First-principles data

Task: estimate the r2SCAN result for the Fe-Ir-Zn compound FeIr2Zn (P-6m2).
Answer: highest magnetic moment on any atom 3.12 Bohr magnetons, magnetic polarization J 0.00 T, Fermi-level spin polarization magnitude 0.00 % and E(lowest non-FM order) − E(FM) -58.9 meV per magnetic atom

Q: What does r2SCANh give for LaSmO2I2 (P4mm)?
A: The D_calc is 6.03 g/cc.

Q: What does r2SCAN give for a (010) slab of Ca-Cu-Al compound CaCu5Al7 (Imm2)?
A: The specific surface energy is 1.30 J m⁻².

Q: What does r2SCAN+rVV10 give for Hf2TiGeO8 (I-4)?
A: The net magnetization is 0.00 μ_B/atom.

Measurements on CuInS2 (chalcopyrite, I-42d) find a band gap of 1.5 eV. Measurements on CuInS2 (tetragonal, I-42d) find a band gap of 1.5 eV (direct).
Task: estimate the HSE06 result for CuAu-ordered copper indium disulfide (P-4m2).
Answer: theoretical smallest valence-to-conduction band separation at the same k-point 1.13 eV and theoretical Eg^SOC 1.12 eV

Task: estimate the r2SCAN+rVV10 result for the cesium nickel indium antimonide Cs2Ni9In7Sb4 (R-3m) (NM calculation).
Answer: volume per atom 24.8 Å³ per atom

Task: estimate the r2SCAN result for the sodium holmium oxide NaHoO2 (R-3m).
Answer: volume per atom 13.6 Å³ per atom

Task: estimate the r2SCANh result for PbMg8Cd15Zn8O32 (C2/m).
Answer: net magnetization 0.00 μ_B/atom

Q: What does r2SCAN give for Na22Sb7S31 (P2)?
A: The D_calc is 2.64 g/cc, the decomposition energy (negative if stable) is 20 meV atom⁻¹ and the atomisation energy per atom is 3.11 eV atom⁻¹.

Q: What does r2SCAN give for the B4As3P (010) surface (Pmn21)?
A: The ionization energy is 4.90 eV.

Task: estimate the r2SCAN+rVV10 result for K2CaMg5Sn4Sb6O30 (P3).
Answer: theoretical Eg 3.28 eV

Q: What does r2SCAN give for the sodium tantalum carbide Na2Ta6C7 (P-3m1)?
A: The net magnetization is 0.00 μ_B/atom.

Task: estimate the r2SCAN+rVV10 (on a learned potential's structures, which DFT didn't relax again where its forces were small, with any size correction from that potential's own relaxations) result for the cesium praseodymium fluoride CsPrF4 (Pnma) (ion: F, by: vacancy, directions: 1).
Answer: activation energy for fluorine migration by the vacancy mechanism along the most favourable path 0.19 eV

Q: What does r2SCAN give for the hafnium nitride Hf9N10 (P-1)?
A: The D_calc is 12.67 g/cc, the decomposition energy (negative if stable) is -2 meV atom⁻¹, the atomisation energy per atom is 7.44 eV atom⁻¹ and the density of states at the Fermi energy is 0.19 per eV per atom.

Q: What does HSE06 give for the lead magnesium molybdenum oxide PbMgMo3O12 (P21/c)?
A: The theoretical smallest valence-to-conduction band separation at the same k-point is 3.72 eV.

Task: estimate the r2SCAN result for iron(III) sulfate fluoride (Fe(SO4)F) (P4/n).
Answer: D_calc 3.67 g/cc, decomposition energy (negative if stable) 11 meV atom⁻¹ and atomisation energy per atom 4.55 eV atom⁻¹

Task: estimate the r2SCAN+rVV10 result for the lanthanum indium sulfide LaInS2 (P63/mmc).
Answer: E_f -1.61 eV atom⁻¹

Task: estimate the r2SCAN result for a (331) slab of Li-Sc-Pt compound LiScPt2 (Fm-3m).
Answer: specific surface energy 1.43 J m⁻²

Q: What does PBEsol give for the cesium calcium oxide CsCa3O (P4mm)?
A: The D_calc is 2.12 g/cc, the decomposition energy (negative if stable) is 86 meV atom⁻¹ and the density of states at the Fermi energy is 0.70 per eV per atom.

Task: estimate the r2SCAN result for the La-Pd-Al compound LaPd3Al2 (P6/mmm).
Answer: G-modulus 56 GPa and Young's modulus (Y) 145 GPa

Task: estimate the r2SCAN result for the manganese iron arsenide MnFeAs2 (P21/m) (NM calculation).
Answer: E_f 0.07 eV atom⁻¹

Q: What does r2SCAN give for Ho2ScRu2Si3 (Amm2) (remark: 4f moments left out)?
A: The net magnetization is 0.00 μ_B/atom.

Task: estimate the r2SCAN+U result for Ba2Sr6AlV3O16 (P-1).
Answer: D_calc 5.43 g/cc and decomposition energy (negative if stable) 50 meV atom⁻¹

Task: estimate the r2SCAN result for a (001) slab of molybdenum indium boride Mo4InB4 (Immm).
Answer: vacuum work function 4.46 eV